DFT results

PBEsol predicts that InAl6N7 (Imm2) has a G_Hill of 106.1 GPa, a polycrystalline Young's modulus (Hill) of 268.1 GPa, a VRH Poisson's ratio of 0.264 and a theoretical Vickers hardness (H_v, empirical model) of 16.02 GPa.

PET-OMat-S (machine-learned potential) predicts that Co4 Ni4 Pd4 Pt1 (I4/m) has a G_Hill of 72.32 GPa, a polycrystalline Young's modulus (Hill) of 190.2 GPa, a second-order elastic constant C11 of 241.8 GPa, a second-order elastic constant C12 of 129.2 GPa, a second-order elastic constant C13 of 144.3 GPa and a second-order elastic constant C33 of 225.6 GPa.

PET-OMat-S (machine-learned potential) gives Cr16 Mo1 Nb4 V3 (P-43m) a G_Hill of 56.88 GPa, a polycrystalline Young's modulus (Hill) of 156.7 GPa, an ω_max(Γ) of the simulation cell of 410.9 cm⁻¹, a NbVCr4–NbMoCr4 mixing energy (F-43m endmembers as reference) of 0.905 meV/atom, a VRH Poisson's ratio of 0.377 and a longitudinal sound speed in the polycrystalline material of 6.196 km/s.

MACE-MPA-0 (machine-learned potential) gives N4 Si2 Sn1 (P21/m) a G_Hill of 61.01 GPa, a polycrystalline Young's modulus (Hill) of 163.3 GPa, an ω_max(Γ) of the simulation cell of 873.2 cm⁻¹, a VRH Poisson's ratio of 0.339, a theoretical Vickers hardness (H_v, empirical model) of 9.212 GPa and a longitudinal sound speed in the polycrystalline material of 7.586 km/s.

MACE-MPA-0 (machine-learned potential) predicts that C1 Hf1 Sb1 Zr1 (P-3m1) has a G_Hill of 79.34 GPa, a polycrystalline Young's modulus (Hill) of 205.3 GPa, a second-order elastic constant C11 of 256.1 GPa, a second-order elastic constant C12 of 114.5 GPa, a second-order elastic constant C13 of 123.4 GPa and a second-order elastic constant C33 of 257.6 GPa.

PET-MAD-S 1.6 (machine-learned potential) gives In2GaAl2As5 (C2/m) a G_Hill of 37.18 GPa, a polycrystalline Young's modulus (Hill) of 95.48 GPa, an ω_max(Γ) of the simulation cell of 220.9 cm⁻¹, a VRH Poisson's ratio of 0.284, a longitudinal sound speed in the polycrystalline material of 4.542 km/s and a transverse sound velocity v_t of the polycrystalline aggregate of 2.494 km/s.

SevenNet-l3i5 (machine-learned potential) predicts that Al4 Co3 Ni2 Ru3 (P2/m) has a G_Hill of 71.87 GPa, a polycrystalline Young's modulus (Hill) of 192.7 GPa, a VRH Poisson's ratio of 0.341, a longitudinal sound speed in the polycrystalline material of 6.130 km/s, a transverse sound velocity v_t of the polycrystalline aggregate of 3.014 km/s and an elastic Debye temperature θ_D of 436.1 K.

PET-OMAD-S (machine-learned potential) predicts that Cd5 Hg1 S3 Se3 (Cm) has a G_Hill of 15.01 GPa, a polycrystalline Young's modulus (Hill) of 41.25 GPa, an ω_max(Γ) of the simulation cell of 278.9 cm⁻¹, a VRH Poisson's ratio of 0.374, a longitudinal sound speed in the polycrystalline material of 3.608 km/s and a transverse sound velocity v_t of the polycrystalline aggregate of 1.620 km/s.

PET-OMAD-S (machine-learned potential) gives Bi1 In2 Li1 S2 (I-4m2) a G_Hill of 12.09 GPa, a polycrystalline Young's modulus (Hill) of 32.54 GPa, a VRH Poisson's ratio of 0.346, a longitudinal sound speed in the polycrystalline material of 3.125 km/s, a transverse sound velocity v_t of the polycrystalline aggregate of 1.516 km/s and an elastic Debye temperature θ_D of 169.4 K.

PBEsol predicts that Al5Sb3Se3 (Pmm2) has a G_Hill of 18.53 GPa, a polycrystalline Young's modulus (Hill) of 47.23 GPa and a VRH Poisson's ratio of 0.274.

PET-MAD-S 1.6 (machine-learned potential) gives YCuZn (P-62m) a G_Hill of 34.35 GPa, a polycrystalline Young's modulus (Hill) of 89.39 GPa, a second-order elastic constant C11 of 113.4 GPa, a second-order elastic constant C12 of 41.30 GPa, a second-order elastic constant C13 of 66.68 GPa and a second-order elastic constant C33 of 100.1 GPa.

Stillinger-Weber (force field) gives Cd4HgS5 (Imm2) a G_Hill of 37.66 GPa, a polycrystalline Young's modulus (Hill) of 94.08 GPa, a VRH Poisson's ratio of 0.249, a longitudinal sound speed in the polycrystalline material of 4.565 km/s, a transverse sound velocity v_t of the polycrystalline aggregate of 2.639 km/s and an elastic Debye temperature θ_D of 298.7 K.